Computed values

## AgIn (P-6m2), under uniaxial strain of +2.25% in the [11-20] direction, other dimensions fixed
DFT (PBE) results
average DOS within approximately ±0.2 eV of the Fermi level: 0.325 states/eV per atom
mean Fermi speed: 10.95 10⁵ m/s
E_strain: 2.218 meV per atom
uniaxial stress (tension positive): 1.411 GPa

## GeHf₃O₈ (P2/m)
DFT (PBEsol) results
⟨d⟩ from the Hf site to its 6 NNs: 2.078 angstrom

## SrCo₃O₄ (Pm-3m)
PET-OMat-S (machine-learned potential) results
bulk modulus B: 131 GPa

## RuCo₂NiSi₈ (P2/m)
DFT (PBE) results
average DOS within approximately ±0.4 eV of the Fermi level: 0.360 states/eV per atom

## TiTaNbCo9 (P4mm), +2% biaxial strain in the (001) plane, other dimensions held
PET-OMat-S (machine-learned potential) results
E_strain: 12.40 meV per atom
mean in-plane normal stress in the tension-positive convention: 7.710 GPa

## Ta2NbSi6 (C222)
optB88-vdW results
average DOS within approximately ±0.2 eV of the Fermi level: 0.343 states/eV per atom

## Hf5TaC4 (P-3m1), on the lattice of Hf5VC4
DFT (r2SCAN) results
remark: doubtful: the k-mesh, or the interpolation on it, may be too coarse
average DOS within approximately ±0.2 eV of the Fermi level: 0.335 states/eV per atom

## IrMn (Cmmm)
WC results
remark: not the ground state
average DOS within approximately ±0.2 eV of the Fermi level: 0.942 states/eV per atom
mean Fermi speed: 4.634 10⁵ m/s
spin polarisation near the Fermi level: 13.13 %
highest spin moment of any atom: 3.224 μ_B